First-principles data

At the r2SCAN+rVV10 level, a single Cu adatom on Cu(111) with Ge in a quarter of its top layer (remark: the added element's arrangement is assumed) shows an adatom–Cu bond length (shortest) at the lowest-barrier diffusion transition state of 2.28 Å, a height above the topmost atom of the clean surface at the saddle point of the lowest-barrier hop of 1.59 Å, a Bader charge at the saddle point for the most favorable hop of 0.06 e and an absolute Hirshfeld spin moment of the adatom at the saddle point of the easiest hop of 0.00 Bohr magnetons.